First-principles data

Calculations on Ge2Bi2Te5 in R3m with LDA yield a volume of 30 Å^3/atom. Calculations on TaWMo2Se8 in P-6m2 with GFN1-xTB (tight binding) yield an electronic DOS in a window of about ±0.4 eV centered on the Fermi energy of 0.292 states/eV per atom. Calculations on YFe3 in R-3m (+1% biaxial strain in the (0001) plane) with PBEsol yield a relative change in the (0001) interplanar spacing of -0.678 %. With LAK, we obtain for Ta2Se5 in Cmmm (remark: doubtful: the average over energy may be far from the value at the Fermi level itself, and can even change the other way) an electronic DOS in a window of about ±0.2 eV centered on the Fermi energy of 0.559 states/eV per atom.